Computed values

Within r²SCAN, Mn4InAlC2 (space group P-6m2) is found to have a shortest Mn–C bond length of 1.98 angstrom, a shortest Mn–Al bond length of 2.69 angstrom and a shortest Mn–In bond length of 2.86 angstrom.
Within r²SCAN, CaMg6Al (space group Amm2) is found to have a shortest Mg–Mg distance of 3.09 angstrom, a shortest Mg–Al bond length of 3.13 angstrom and a shortest Ca–Al bond length of 3.18 angstrom.
Within r²SCAN+rVV10, C4H8N2O2S (space group P-1) is found to have a shortest H–N bond length of 1.02 angstrom, a shortest C–H bond length of 1.07 angstrom, a shortest O–N bond length of 1.25 angstrom, a shortest C–N bond length of 1.33 angstrom and a shortest C–S bond length of 1.74 angstrom.
Within r²SCAN+rVV10, KAgScCl6 (space group C2) is found to have a shortest Sc–Cl bond length of 2.41 angstrom, a shortest Ag–Cl bond length of 2.46 angstrom and a shortest K–Cl bond length of 3.08 angstrom.
Mg2PdSn (space group P4/mmm) was studied in r²SCAN, where its shortest Mg–Pd bond length equals 2.74 angstrom and its shortest Mg–Sn bond length equals 3.18 angstrom.
Within r²SCAN, Ca3CoC4 (space group C2/m) is found to have a shortest C–C distance of 1.30 angstrom, a shortest Co–C bond length of 1.80 angstrom and a shortest Ca–C bond length of 2.55 angstrom.
GeO2 (space group I-4m2) was studied in r²SCAN, where its shortest Ge–O bond length equals 1.74 angstrom.
Sr2IF3 (space group C2/m) was studied in r²SCAN, where its shortest Sr–F bond length equals 2.35 angstrom and its shortest I–F bond length equals 3.43 angstrom.
Within r²SCAN, Mo2CrPd8 (space group C2/m) is found to have a shortest Mo–Mo distance of 2.64 angstrom, a shortest Mo–Pd bond length of 2.69 angstrom, a shortest Pd–Pd distance of 2.73 angstrom and a shortest Cr–Pd bond length of 2.75 angstrom.
Within r²SCAN, TiPd12Bi3 (space group P4/mmm) is found to have a shortest Pd–Pd distance of 2.72 angstrom, a shortest Ti–Pd bond length of 2.72 angstrom and a shortest Pd–Bi bond length of 2.86 angstrom.
AgScSnS3 (space group Cmcm) was studied in r²SCAN, where its shortest Ag–S bond length equals 2.41 angstrom, its shortest Sc–S bond length equals 2.58 angstrom and its shortest Sn–S bond length equals 2.61 angstrom.
Within r²SCAN+U, KNiIrF6 (space group Imma) is found to have a shortest Ni–F bond length of 1.95 angstrom, a shortest Ir–F bond length of 2.00 angstrom and a shortest K–F bond length of 2.76 angstrom.
Within r²SCAN+rVV10, GdCl4 (space group C2/m) is found to have a shortest Cl–Cl distance of 2.01 angstrom and a shortest Gd–Cl bond length of 2.67 angstrom.
Ti2AgAl (space group P4/mmm) was studied in r²SCAN, where its shortest Ag–Al bond length equals 2.79 angstrom and its shortest Ti–Ti distance equals 2.79 angstrom.
MgHfPt2Al2 (space group P-3m1) was studied in r²SCAN, where its shortest Pt–Al bond length equals 2.54 angstrom, its shortest Mg–Al bond length equals 2.85 angstrom and its shortest Hf–Pt bond length equals 2.92 angstrom.
Within r²SCAN+rVV10, C16H10HgN4S4 (space group C2) is found to have a shortest C–H bond length of 1.08 angstrom, a shortest C–N bond length of 1.32 angstrom, a shortest C–C distance of 1.39 angstrom, a shortest N–S bond length of 1.65 angstrom, a shortest C–S bond length of 1.73 angstrom and a shortest Hg–S bond length of 2.37 angstrom.